The (110) surface of orthorhombic Pt1 Si1 (Pnma) (outer planes as cut: Si/Si/Pt2/Si at depths of 0.0/0.4/1.0/1.5 Å, axes: 5.7 × 3.6 × 6.0 Å) was studied in rev-vdW-DF2 (remark: not checked against measurements), where its work function φ equals 4.87 eV. As measured, Pt1 Si1 (Pnma) has a work function of 5.4 eV (approximate mid-value of reported values).
Within rev-vdW-DF2, CH2CHCH on the mixed aluminum/iridium-terminated IrAl (110) surface is found to have a minimum adsorbate–surface C–Ir distance of 2.08 Å, a minimum adsorbate–surface C–Al distance of 2.32 Å, a longest intra-adsorbate C-H bond length of 1.11 Å and a r_max(C–C), adsorbate-internal bonds of 1.48 Å.
gaseous Bi(OH)⁺ (doublet, cation of: hydroxobismuth) was studied in ωB97X-D3(BJ), where its Bi–O separation equals 1.972 Å.
Within rev-vdW-DF2//r²SCAN+rVV10, the reaction Al(N2H4)* + 3 F* → Al vacancy + AlF3(N2H4)(g) at a top Al atom (originally bonded to 5 F) on α-AlF3(01-12) at its fivefold-coordinated site (1.92 nm² cell) (remark: not checked against measurements) is found to have a desorption energy of the etching product of 5.37 eV.
Within r²SCAN+rVV10, the Rh(110)/w-AlN(0001)/Rh(110) capacitor in short circuit (8 cation planes thick, fcc Rh strained to fit the film, abrupt single-domain model, at the interface that the polarization points away from) (remark: not checked against measurements) is found to have a height of the first electrode layer above the film's outermost cations of 2.42 Å, a corrugation of the electrode plane nearest the film of 0.18 Å, a net Bader charge on the half of the electrode adjacent to the interface of 1.90 e/nm², a mean N Bader charge (outermost N sites of the film) of -2.03 e and a largest outward offset of the film's N from its terminal cation layer of 0.57 Å.
Within HSE06 on r²SCAN geometries, an O atom (bonded to 1 In and 3 Zn at 1.89 to 2.47 Å) in InGaZnO4 (amorphous, quench rate = 3 K/ps) (defect-free, quenched sample 3) (remark: such values missed their lab check; a learned potential made the glass) is found to have an oxygen-17 quadrupolar coupling C_Q of 2.65 MHz.
An O atom (bonded to 2 Ga and 1 Zn; 2.87 Å from the defect) at interstitial H (charge +1; as a hydroxyl; nearest metals Zn at 2.4 Å, In at 2.6 Å, Ga at 2.6 Å, In at 2.7 Å and In at 2.8 Å) in amorphous In-Ga-Zn-O (In:Ga:Zn = 10:1:1) was studied in r²SCAN (remark: not checked against measurements; a learned potential made the glass; without the cell's charged background, about 0.2 eV higher per unit of positive charge; with the core hole its sign may differ), where its initial-state O 1s binding energy relative to the average for oxygen in the defect-free film equals 0.42 eV and its ΔEB(O 1s, initial state) with respect to the same site in the defect-free cell equals 0.00 eV.
a free pair of neutral nitrogen and phosphorus atoms (lowest electronic state found, classical scattering by the repulsive part of the potential, by centre-of-mass energy) was studied in scalar-relativistic Hartree-Fock (remark: not checked against measurements), where its transport cross section at 100 eV equals 2.05 Å², its transport cross section at 300 eV equals 1.05 Å², its transport cross section at 1000 eV equals 0.430 Å² and its transport cross section at 3000 eV equals 0.166 Å².
Ga on In's site next to a vacancy of O in bixbyite In2O3 (Ia-3) (charge +2, on the In site with 6 O at 2.13 to 2.23 Å) was studied in r²SCAN, where its QTAIM charge of a single O atom 1.8 Å away from the defect centre equals -1.28 e, its QTAIM charge of a single O atom 1.9 Å away from the defect centre equals -1.28 e, its QTAIM charge of a single O atom 2.0 Å away from the defect centre equals -1.28 e, its QTAIM charge of a single O atom 2.7 Å away from the defect centre equals -1.28 e, its average Bader charge of 3 In atoms 2.8 Å from the defect center equals 1.86 e and its QTAIM charge of a single O atom 3.1 Å away from the defect centre equals -1.30 e.
Co(CO)* → Co* + CO* on the Al/Co-terminated (110) surface of CoAl was studied in RPBE//rev-vdW-DF2 (remark: this method puts whole depositions too far uphill; may include the slab's own magnetism; the program warned about an electronic state), where its reaction energy for separately adsorbed reactants and products equals -0.60 eV.
the second intermediate in the aqueous cleavage of the Sn-O bond of Sn(CH3)(OH)2-OSn(OH)2CH3 (a cluster model of a tin-oxo resist) by two HF (3 further explicit waters, etchant at 1 mol/L, its parts already together, a path on which the metal first binds the new group; at this point: with the bond whole and a new group other than water on the metal) was studied in ωB97M-V/SMD//B3LYP-D4, where its Sn-O WBO (bond to leaving group) equals 0.65, its IAO charge on the central Sn atom equals 1.87 e, its leaving O atom charge (IAO) equals -1.00 e and its Wiberg bond index of the newly formed Sn–F bond equals 0.40.
The band of the symmetric C-H stretch of CH3 bonded to N (one mode per cell) at the reacting site after the step N-H* + Hf(NEtMe)4 → N-Hf(NEtMe)3* + HNEtMe on AlN(10-10), with one NH2 on each top Al and one H on each top N (0.9 nm² cell) was studied in rev-vdW-DF2 (remark: not checked against measurements; the product may have lower forms), where its infrared intensity per cell for polarization perpendicular to the surface equals 0.7 km/mol.
gaseous SbOCl⁺ (doublet, cation of: chlorooxoantimony) was studied in ωB97X-D3(BJ), where its ZPVE equals 0.081 eV.
Within r²SCAN, the (-102) twin boundary of monoclinic ZrO2 (remark: not checked against measurements) is found to have a work of decohesion to relaxed, pristine free surfaces of 2.21 J/m^2 and a bulk cleavage energy on the grain boundary planes of 3.12 J/m^2.
Within GGA-PBEsol, the band of the O-H stretch of hydrogen-bonded OH bonded to Si (the higher in wavenumber of 2 such; one mode per cell) at the reacting site before the step O-H* + O-SiH3* → (O)2SiH2* + H2 (earlier: SiH3(NiPr2) binds at O-H and loses NiPr2 as HNiPr2) on amorphous SiO2 surface carrying 4.1 × 10¹⁴ OH/cm² (1.5 nm² cell) (remark: not checked against measurements; one small patch, and a learned potential made the glass; rough, from few k-points) is found to have an IIR per cell (in-plane, x + y) of 600 km/mol.
Within GGA-PBEsol, a Be-for-C substitution in 4H-SiC (4H polytype, quasi-cubic (k) C site, charge -2) is found to have an on-site force constant of Be along the softest direction of 22.3 eV/Å², an on-site force constant of Be along the intermediate principal axis of 23.2 eV/Å² and a largest eigenvalue of the on-site force-constant matrix of Be of 23.2 eV/Å².
Within GGA-PBEsol, B-doped layered hexagonal GaN (4.17% of cation sites, layers held flat) (clamped to the wurtzite phase's (0001) plane at -2% biaxial strain, one quasi-random Ga46B2N48 cell) (remark: not checked against measurements) is found to have an energy relative to the wurtzite film of 598.3 meV per formula unit.
A freestanding [100]-oriented nanowire, 0.77 nm in diameter, of orthorhombic Ni1 Si1 (Pnma) (20 atoms per repeat, as Ni10Si10) was studied in PBEsol on rescaled r²SCAN geometries (remark: partly reconstructed from the ideal cut), where its g(EF), electronic density of states per atom at the Fermi level equals 0.542 states/(eV atom).
Within r²SCAN+rVV10//rev-vdW-DF2, CH3CH(CH3)NC(CH3)NC(CH2)CH2(a) → CH3CH(CH2)NC(CH3)NC(CH2)CH2(a) + H(a) on the Cu(111) facet (remark: the same calculation in rev-vdW-DF2 missed its lab check) is found to have an activation energy from the adsorbed reactant of 1.43 eV.
Within r²SCAN + T-matrix and Boltzmann transport, interstitial Zn in diamond cubic Si (Fd-3m) (neutral, 1e20 defects/cm³) (remark: this method missed its lab check) is found to have a mean inverse phonon lifetime at 1 THz from defect-induced force-constant changes alone of 0.032 ns⁻¹, a mean inverse phonon lifetime at 1.5 THz from defect-induced force-constant changes alone of 0.17 ns⁻¹, a mean inverse phonon lifetime at 2 THz from defect-induced force-constant changes alone of 0.58 ns⁻¹, a mean inverse phonon lifetime at 3 THz from defect-induced force-constant changes alone of 6.7 ns⁻¹, a mean inverse phonon lifetime at 4 THz from defect-induced force-constant changes alone of 45 ns⁻¹ and a mean inverse phonon lifetime at 6 THz from defect-induced force-constant changes alone of 23 ns⁻¹.
Within PBE0-D3(BJ)//ωB97X-D3(BJ), gaseous Ir(SiH3)(CO) (name: carbonyl(silyl)iridium) (remark: not checked against measurements) is found to have a vertical IE of 8.23 eV, an adiabatic ionisation potential (AIP) for forming the rearranged cation of 7.62 eV, an EA (vertical) of 1.24 eV and a first VDE of the corresponding monoanion of 3.06 eV.
An O atom (bonded to 2 In and 2 Zn; 3.78 Å from the defect) at an O vacancy (charge 0; the missing O was bonded to 2 In, 1 Ga and 1 Zn; nearest metals Ga at 1.6 Å, In at 1.7 Å, Zn at 2.1 Å, In at 2.5 Å and In at 3.5 Å) in amorphous In-Ga-Zn-O (In:Ga:Zn = 2:3:1) was studied in LAK on r²SCAN geometries (remark: such values missed their lab check; a learned potential made the glass), where its oxygen-17 quadrupolar coupling C_Q equals -1.65 MHz.
thermal atomic layer deposition of Al3Ta from TaF5 followed by Al(C2H5)3 on the Al-terminated Al3Ta(110) surface (doses: 10 Pa for 2 s then 100 Pa for 10 s, with 5 s purges) was studied in a mean-field microkinetic model on optB88-vdW//rev-vdW-DF2 (worse than guessing on published processes) (remark: this model missed its lab check; self-limited growth, off the film's composition, with solid TaC favoured), where its net growth per cycle of aluminum at a deposition temperature of 100 °C equals 0.00 atoms/nm² and its net growth per cycle of tantalum at a deposition temperature of 100 °C equals 2.9 atoms/nm².
the NH2N(a) → NH2(a) + N(a) step on the TiN(100) slab with a terminating layer of N and Ti atoms was studied in harmonic transition-state theory on rev-vdW-DF2 (remark: this method missed its lab check on barriers), where its lg(k_fwd/s⁻¹) at 200 °C equals 2.6, its lg(k_fwd/s⁻¹) at 300 °C equals 4.4, its lg(k_fwd/s⁻¹) at 400 °C equals 5.7 and its log10 of the reverse reaction rate per site in s⁻¹ at unit coverages and 300 °C equals 0.0.